Simulation summary

formula & symmetry & case & lab value & method & enthalpy of formation [eV atom⁻¹] \\
\hline
BeFe2Ti3Ge3 & Pmmn, no. 59 & - & - & r2SCAN+rVV10 & -0.49 \\
Ru4La10I5 & Pm, no. 6 & - & - & r2SCAN+rVV10 & -0.85 \\
YNBr & C2/m & - & - & r2SCAN+rVV10 & -1.72 \\
UFe2O6 & P-31m, no. 162 & - & - & r2SCAN+U & -2.40 \\
Ca2Cs2TeO6 & C2/m, no. 12 & - & - & DFT-r2SCAN & -2.15 \\
ZnNiZr4 & I422, no. 97 & - & - & DFT-r2SCAN & -0.22 \\
Cu3InS3 & R-3 & - & - & DFT-r2SCAN & -0.36 \\
Y2O5Te & P-1, no. 2 & - & - & DFT-PBE & -2.65 \\
Pt2PdI6 & P-1, no. 2 & no spin & - & r2SCAN+rVV10 & -0.16 \\
Lu2PbSrO6 & R3, no. 146 & - & - & DFT-r2SCAN & -2.84 \\
Bi4SnTe7 & P-3m1 & - & formation enthalpy = -255.8 kJ/mol (298 K, EMF) & rev-vdW-DF2 & -0.24 \\
Ir2La2K3O12 & P-4, no. 81 & - & - & DFT-r2SCAN & -1.71 \\
V11Co2Rh3 & P-4m2 & - & - & DFT-r2SCAN & -0.27 \\
Fe3Te & Pmmn, no. 59 & - & - & r2SCAN+rVV10 & 0.01 \\
Sr2SnWO6 & P21/c & - & - & r2SCAN+U & -2.50 \\
MgCaLi2C4N2 & Cm, no. 8 & - & - & DFT-r2SCAN & -0.41 \\